Q: What does HSE give for a neutral Rh vacancy in Hf4RhAu (P4/mmm) (24-atom cell, from the pure elements) (remark: doubtful: it includes the strain energy of another functional's geometry)?
A: The E_form is 2.9 eV.

Task: estimate the WC result for tetragonal ZrHfSi₂Se₈ (I4̄, No. 82).
Answer: N(E) within ~0.4 eV of EF 0.169 states/eV per atom